Crystal  Space group  Method  Largest local moment [Bohr magnetons]  net magnetization [T]  abs(P(EF)) [%]  Lowest energy among non-FM spin configurations, referenced to FM [meV per magnetic atom]
intermetallic MnCoAl  I4mm  r2SCAN meta-GGA  3.54  1.509  100  51